Calculated properties

We ran HSE06 (partly with r²SCAN force constants) + T-matrix and Boltzmann transport on interstitial As in 4H-SiC (P63mc) (4H polytype, charge +5, no free-carrier scattering, 1e20 defects/cm³, averaged over directions) (remark: the same calculation in r2SCAN missed its lab check on dopants that give free carriers; the defect's scattering is probably a little low; from a small supercell, whose images affect the defect strongly) and found that its lattice thermal conductivity at 300 K (free paths limited by boundaries to 20 nm) is 20.2 W/(m K), its lattice thermal conductivity at 300 K (free paths limited by boundaries to 100 nm) is 38.3 W/(m K) and its lattice thermal conductivity at 300 K (free paths limited by boundaries to 1000 nm) is 73.8 W/(m K).
We ran r²SCAN + T-matrix and Boltzmann transport on interstitial Si in zinc-blende gallium(III) arsenide (F-43m) (neutral point defects, number density 1·10²⁰ cm⁻³) (remark: this method missed its lab check; its structure depends on the supercell's size) and found that its lattice thermal conductivity at 300 K (with only the defect's force-constant change, as if it had no mass) is 14.6 W/(m K).
We ran r²SCAN + T-matrix and Boltzmann transport on a substitutional W impurity at the B site in zinc-blende boron phosphide (charge state q = 0, spin S = 1/2) (remark: this method missed its lab check; leaves out scattering by the defect's spin or reorientation; rough, as it's largely extrapolated to long waves; rough, as its electronic state depends on the k-points; the force constants are rough; sensitive to a small gap between the defect's levels) and found that its lattice thermal conductivity at 300 K (1e21 defects/cm³) is 26.0 W/(m K).
We ran r²SCAN + T-matrix and Boltzmann transport on a substitutional Sb impurity at the Zn site in sphalerite zinc telluride (q = +1, no scattering by free electrons or holes) (remark: this method missed its lab check on dopants that give free carriers; the defect's scattering is probably a little low) and found that its lattice thermal conductivity at 300 K (1e17 defects/cm³) is 17.9 W/(m K), its lattice thermal conductivity at 300 K (1e18 defects/cm³) is 16.5 W/(m K), its lattice thermal conductivity at 300 K (1e19 defects/cm³) is 12.5 W/(m K), its lattice thermal conductivity at 300 K (1e20 defects/cm³) is 7.42 W/(m K) and its lattice thermal conductivity at 300 K (1e21 defects/cm³) is 3.00 W/(m K).
We ran HSE06 (partly with r²SCAN force constants) + T-matrix and Boltzmann transport on a substitutional Bi impurity at the As site in zinc-blende indium(III) arsenide (F-43m) (neutral point defects, number density 1·10²⁰ cm⁻³) (remark: the same calculation in r2SCAN missed its lab check) and found that its lattice thermal conductivity at 300 K (with only the defect's mass change) is 16.9 W/(m K) and its lattice thermal conductivity at 300 K (with only the defect's force-constant change) is 22.4 W/(m K).
When a substitutional vanadium impurity at the Al site in alpha-aluminium oxide (R-3c) (1×10^20 uncharged defects per cm³, each with 2 unpaired electrons) is calculated with PBEsol (partly with r²SCAN force constants) + T-matrix and Boltzmann transport (remark: the same calculation in r2SCAN missed its lab check; leaves out scattering by the defect's spin or reorientation; sensitive to a small gap between the defect's levels), the lattice thermal conductivity at 300 K (perpendicular to c) is 32.9 W/(m K) and the lattice thermal conductivity at 300 K (along c) is 33.2 W/(m K).
When Ca on In's site in ZnInGaO4 (R3m) (ordered model, charge -1, no free-carrier scattering, 1e20 defects/cm³) is calculated with PBEsol (partly with r²SCAN force constants) + T-matrix and Boltzmann transport (remark: the same calculation in r2SCAN missed its lab check on dopants that give free carriers; the defect's scattering is probably a little low; the real, disordered material conducts heat much less well), the lattice thermal conductivity at 300 K (along c) is 15.9 W/(m K).
When the O vacancy in rutile germanium oxide (neutral defect, directionally averaged) is calculated with r²SCAN + T-matrix and Boltzmann transport (remark: this method missed its lab check; a lower structure may have been missed; this charge state may not be the stable one), the lattice thermal conductivity at 300 K (1e17 defects/cm³) is 53.5 W/(m K), the lattice thermal conductivity at 300 K (1e18 defects/cm³) is 53.2 W/(m K), the lattice thermal conductivity at 300 K (1e19 defects/cm³) is 50.3 W/(m K), the lattice thermal conductivity at 300 K (1e20 defects/cm³) is 37.0 W/(m K) and the lattice thermal conductivity at 300 K (1e21 defects/cm³) is 16.6 W/(m K).
We ran HSE06 (partly with r²SCAN force constants) + T-matrix and Boltzmann transport on a substitutional vanadium impurity at the Si site in beta-silicon nitride (P63/m) (defects of charge +1, no scattering by free electrons or holes, mean over crystal directions) (remark: the same calculation in r2SCAN missed its lab check on dopants that give free carriers; the defect's scattering is probably a little low; this method makes the pure crystal's conductivity far too high) and found that its lattice thermal conductivity at 300 K (1e17 defects/cm³) is 204 W/(m K), its lattice thermal conductivity at 300 K (1e18 defects/cm³) is 202 W/(m K), its lattice thermal conductivity at 300 K (1e19 defects/cm³) is 188 W/(m K), its lattice thermal conductivity at 300 K (1e20 defects/cm³) is 125 W/(m K) and its lattice thermal conductivity at 300 K (1e21 defects/cm³) is 52.4 W/(m K).
We ran r²SCAN + T-matrix and Boltzmann transport on a substitutional W impurity at the Ga site in wurtzite gallium(III) nitride (q = +1, S = 2/2, n_def = 1×10²⁰ cm⁻³, without phonon–carrier scattering, orientational average) (remark: this method missed its lab check on dopants that give free carriers; the defect's scattering is probably a little low; leaves out scattering by the defect's spin or reorientation) and found that its lattice thermal conductivity at 300 K (with only the defect's force-constant change) is 158 W/(m K).
When interstitial N in zinc-blende indium(III) phosphide (charge state q = 0, spin S = 1/2, defect density 1×10²⁰ cm⁻³) is calculated with r²SCAN + T-matrix and Boltzmann transport (remark: this method missed its lab check; leaves out scattering by the defect's spin or reorientation; rough, as an atom is too loosely held to be harmonic), the lattice thermal conductivity at 300 K (with only the defect's force-constant change, as if it had no mass) is 24.7 W/(m K).
We ran PBEsol (partly with r²SCAN force constants) + T-matrix and Boltzmann transport on C on O's site in monoclinic ZrO2 (P21/c) (threefold O site, charge -2, no free-carrier scattering, 1e20 defects/cm³, averaged over directions) (remark: the same calculation in r2SCAN missed its lab check on dopants that give free carriers; the host's anharmonic force constants fit less well than usual) and found that its lattice thermal conductivity at 300 K (with only the defect's mass change) is 10.7 W/(m K).